Computed values

When LaMg4Cu [P-62m] is calculated with DFT (r2SCAN), the stiffness coefficient c11 is 61.8 GPa, the stiffness coefficient c12 is 28.9 GPa, the stiffness coefficient c13 is 43.6 GPa, the stiffness coefficient c33 is 60.4 GPa and the stiffness coefficient c44 is 40.0 GPa.
When VGa3 [I4/mmm] is calculated with DFT (r2SCAN), the stiffness coefficient c11 is 250 GPa, the stiffness coefficient c12 is 98.5 GPa, the stiffness coefficient c13 is 55.1 GPa, the stiffness coefficient c33 is 258 GPa, the stiffness coefficient c44 is 82.7 GPa and the stiffness coefficient c66 is 117 GPa.
When MnFe3Al intermetallic [No. 14] is calculated with DFT (r2SCAN), the stiffness coefficient c11 is 224 GPa, the stiffness coefficient c12 is 80.6 GPa, the stiffness coefficient c13 is 67.2 GPa, the stiffness coefficient c22 is 240 GPa, the stiffness coefficient c23 is 32.6 GPa and the stiffness coefficient c33 is 286 GPa.
When the calcium manganese sulfide Ca5MnS6 [No. 12] is calculated with DFT (r2SCAN), the stiffness coefficient c46 is 6.4 GPa.
When TaNi4Al3 intermetallic [No. 166] is calculated with DFT (r2SCAN), the stiffness coefficient c11 is 294 GPa, the stiffness coefficient c12 is 129 GPa, the stiffness coefficient c13 is 130 GPa, the stiffness coefficient c33 is 325 GPa, the stiffness coefficient c44 is 67.5 GPa and the stiffness coefficient c14 is -37.8 GPa.
We ran DFT (r2SCAN) on V2WMn [P4/mmm] and found that its stiffness coefficient c11 is 308 GPa, its stiffness coefficient c12 is 56.8 GPa, its stiffness coefficient c13 is 75.4 GPa, its stiffness coefficient c33 is 311 GPa, its stiffness coefficient c44 is 101 GPa and its stiffness coefficient c66 is 94.5 GPa.
We ran r2SCAN+rVV10 on C12H12Br2CdN2 [No. 15] and found that its stiffness coefficient c44 is 7.8 GPa, its stiffness coefficient c55 is 13.1 GPa, its stiffness coefficient c66 is 7.4 GPa, its stiffness coefficient c15 is 6.4 GPa, its stiffness coefficient c25 is 0.5 GPa and its stiffness coefficient c35 is 4.8 GPa.
We ran DFT (r2SCAN) on Pd7Ga2Sn intermetallic [No. 139] and found that its stiffness coefficient c11 is 202 GPa, its stiffness coefficient c12 is 134 GPa, its stiffness coefficient c13 is 126 GPa, its stiffness coefficient c33 is 209 GPa, its stiffness coefficient c44 is 46.3 GPa and its stiffness coefficient c66 is 66.0 GPa.